Compound & Case & Functional & Remark & Thermochemical threshold energy at 0 K [eV] \\
\hline
dissociative attachment process e + GeOF → F⁻ + GeO in the gas phase & - & B2GP-PLYP-D3(BJ)//ωB97X-D3(BJ) & not checked against measurements & -1.06 \\
gas-phase dissociative ionization e⁻ + BMe2(OSiH3) → BMe2 + SiH3O⁺ (rearranged) + 2 e⁻ & - & PBE0-D3(BJ)//ωB97X-D3(BJ) & not checked against measurements & 12.49 \\
the gas-phase dissociative ionization e⁻ + AlH2I → AlH2 + I⁺ + 2 e⁻ & - & PBE0-D3(BJ)//ωB97X-D3(BJ) & not checked against measurements & 13.92 \\
NF2CF2⁺ + F + 2e⁻ channel in electron ionization of gaseous CF3NF2 & parent molecule: pentafluoromethylamine & r2SCAN-D4//ωB97X-D3(BJ) & - & 13.96 \\
ion-pair production in the gas phase (e + MoF(OH) → MoF⁺ + OH⁻ + e) & - & PBE0-D3(BJ)//ωB97X-D3(BJ) & not checked against measurements & 10.54 \\
gas-phase dissociative ionization e⁻ + Ru(allyl)(CO)3 → Ru(CO)3⁺ + allyl + 2 e⁻ & - & PBE0-D3(BJ)//ωB97X-D3(BJ) & not checked against measurements & 10.05 \\
gas-phase negative ion formation via e⁻ + W(O)H2 → WH2⁻ + O & - & r2SCAN-D4//ωB97X-D3(BJ) & not checked against measurements & 6.94 \\
the gas-phase dissociative ionization e⁻ + TaO2 → TaO⁺ + O + 2 e⁻ & - & PBE0-D3(BJ)//ωB97X-D3(BJ) & not checked against measurements & 14.59 \\
the gas-phase dissociative ionization e⁻ + MnMe(CO) → Mn(CO)⁺ + CH3 + 2 e⁻ & - & PBE0-D3(BJ)//ωB97X-D3(BJ) & not checked against measurements; a structure keeps a stray imaginary mode & 9.05 \\
gas-phase electron-impact dissociative ionization AlH(AsH3) + e⁻ → H⁺ + Al(AsH3) + 2e⁻ & - & r2SCAN-D4//ωB97X-D3(BJ) & not checked against measurements; the neutral has a lower form & 16.44 \\
gas-phase dissociative electron attachment e⁻ + MoO2EtCl → MoO2Cl⁻ + C2H5 & - & PBE0-D3(BJ)//ωB97X-D3(BJ) & not checked against measurements; a ground state's spin is unsure & 0.34 \\
ionizing electron collision that splits a free IrBr molecule to give Br + Ir⁺ + 2e & - & PBE0-D3(BJ)//ωB97X-D3(BJ) & not checked against measurements; includes a large, rough spin-orbit shift; a ground state's spin is unsure & 11.89 \\
dissociative attachment process e + SbH2Br → H⁻ + SbHBr in the gas phase & - & CCSD(T)//ωB97X-D3(BJ) & not checked against measurements & 1.96 \\
dissociative attachment process e + SnClBr2 → Cl⁻ + SnBr2 in the gas phase & - & r2SCAN-D4//ωB97X-D3(BJ) & not checked against measurements & -1.46 \\
non-resonant production of the fragment ion pair P⁺ + SH⁻ by electron impact on gaseous P(SH) & - & CCSD(T)//ωB97X-D3(BJ) & not checked against measurements; a ground state's spin is unsure & 10.83 \\
electron-impact production of F⁺ from gaseous CoF with neutral Co and 2 free electrons in the final state & - & ωB97M-V//ωB97X-D3(BJ) & not checked against measurements; a ground state's spin is unsure; spin-contaminated & 22.30 \\
gas-phase dissociative ionization e⁻ + BH3(OMe2) → BH2(OMe2) + H⁺ + 2 e⁻ & - & B2GP-PLYP-D3(BJ)//ωB97X-D3(BJ) & not checked against measurements & 17.85 \\
the gas-phase dissociative electron attachment e⁻ + Sb(OMe)3 → Sb(OMe)2⁻ + OCH3 & - & PBE0-D3(BJ)//ωB97X-D3(BJ) & not checked against measurements & 1.90 \\
the gas-phase dissociative electron attachment e⁻ + Si(NMe2)3(OH) → Si(NMe2)2(OH) + NMe2⁻ & - & PBE0-D3(BJ)//ωB97X-D3(BJ) & not checked against measurements & 3.64 \\
gas-phase dissociative ionization e⁻ + Nb(O)Me3 → Nb(O)Me2 + CH3⁺ + 2 e⁻ & - & CCSD(T)//ωB97X-D3(BJ) & not checked against measurements; some of this molecule's thresholds have a large triples correction & 12.93 \\
non-resonant production of the fragment ion pair Zn⁺ + CF3⁻ by electron impact on gaseous Zn(CF3) & - & r2SCAN-D4//ωB97X-D3(BJ) & not checked against measurements & 8.68 \\
gas-phase ion-pair formation e⁻ + Al(SiMe3)Cl → Al(SiMe3)⁺ + Cl⁻ + e⁻ & - & CCSD(T)//ωB97X-D3(BJ) & not checked against measurements & 7.08 \\
gas-phase dissociative ionization e⁻ + AlMe2(iPr) → AlMe2 + iPr⁺ + 2 e⁻ & - & ωB97M-V//ωB97X-D3(BJ) & not checked against measurements & 10.39 \\
gas-phase dissociative ionization e⁻ + SbH2(SiMe3) → SbH(SiMe3)⁺ (rearranged) + H + 2 e⁻ & - & PBE0-D3(BJ)//ωB97X-D3(BJ) & not checked against measurements & 10.18 \\